| compound | space group | case | theory | remark | result |
|---|---|---|---|---|---|
| Cd7HgS7Se | Cm | Ga substituting for Cd (site 4 of 5), 1 in 14 | HSE06 hybrid DFT | doubtful: it includes the strain energy of another functional's geometry | substitution energy 1.0 eV |
| tetragonal YSc4 | #139 | neutral Y vacancy defect (Vac_Y), 25 atoms per supercell | r2SCAN meta-GGA | - | density of states within about 0.4 eV of the Fermi level 1.794 states/eV per atom |
| TaVPt2 | C2/m | - | HSE06 hybrid DFT | - | energy of formation -0.7 eV/atom |
| (010) monoclinic Ni2AuAgSn4 surface | #12 | 8.2 Å thick layer | r2SCAN meta-GGA | - | calculated band gap 0.0 eV |
| trigonal La10ZnAgPb6 | #162 | - | r2SCAN meta-GGA | - | energy of formation -0.7 eV/atom |
| (10-10) trigonal Mg2Ag3In surface | #164 | 12.2 Å thick layer | HSE06 hybrid DFT | doubtful | work function 3.7 eV |
| trigonal Ti3VAl2C2 | #164 | Ta on the Ti site (Ta_Ti) (site 3 of 3), Ta doping level: 5.56% | r2SCAN meta-GGA | - | density of states within about 0.4 eV of the Fermi level 0.426 states/eV per atom |
| Zr3AlS | Cmcm | Pb substituting for Zr (15-fold site), 1 in 18 | r2SCAN meta-GGA | - | lattice constant a 3.512 Å; lattice constant b 12.25 Å; lattice constant c 9.497 Å; mean distance from the doped site to its 2 nearest neighbours 2.748 Å; change in volume per atom 1.308 % |